Simulation summary

rev-vdW-DF2 run on WMoO6 in Pmn21, sheet, 2 layers finished: ionisation energy = 9.02 eV
DFT (PBEsol) run on LiInO₂(100) slab in No. 141, 10.8 Å thick film finished: ionisation energy = 5.53 eV
PBE0@PBE run on ordered In₀.₅Ga₀.₅S in No. 160, atomically thin sheet, 4 monolayers (remark: doubtful) finished: ionisation energy = 6.98 eV
r2SCAN+D3(BJ) run on WMoO4 in Cm, sheet, 5 layers finished: ionisation energy = 6.43 eV
HSE06 hybrid DFT run on galena (PbS) in No. 225, (110) facet, 12.7 Å thick film finished: ionisation energy = 5.03 eV [lab value: PbS (Fm-3m): ionisation energy = 5 eV (photoemission threshold)]
vdW-DF-cx run on BAs in No. 194, atomically thin sheet, 3 monolayers finished: ionisation energy = 5.08 eV
DFT (PBE) run on B2 CsH(110) slab, 16.3 Å thick film finished: ionisation energy = 2.87 eV
PBE0@PBE run on ordered W₀.₅Mo₀.₅Te₂ in No. 8, atomically thin sheet, 1 layer thick finished: ionisation energy = 5.28 eV
PBE0@PBE run on ordered In₀.₅Ga₀.₅Se in No. 164, atomically thin sheet, 3 monolayers (remark: doubtful) finished: ionisation energy = 6.00 eV
HSE06@PBE run on ordered Ga₀.₄Al₀.₆Sb(010) slab in No. 8, 6.6 Å thick film finished: ionisation energy = 5.09 eV
rev-vdW-DF2 run on ordered GeSe₀.₅Te₀.₅ in No. 11, atomically thin sheet, 2 monolayers (remark: doubtful: the cells may differ in a second way, such as a distortion that only some of them made, so their differences needn't come from the stated change) finished: ionisation energy = 4.46 eV
DFT-LDA run on Zr3HfSe8 in Pmm2, sheet, 1 layer (remark: doubtful) finished: ionisation energy = 6.00 eV
DFT (PBEsol) run on WSeTe, neutral Se-on-Te antisite in a sheet, 36-atom cell (remark: doubtful) finished: ionisation energy = 4.91 eV
vdW-DF-cx run on cubic diamond (C), (110) facet, hydrogen-terminated film, 18.9 Å thick finished: ionisation energy = 3.08 eV
HSE06@PBE run on ZrGeO₄, thin film exposing the (001) face, ~11 Å thick, outermost O replaced by S finished: ionisation energy = 6.72 eV
PBE+D3(BJ) run on MoSSe in No. 164, atomically thin sheet, 5 monolayers (remark: doubtful) finished: ionisation energy = 4.57 eV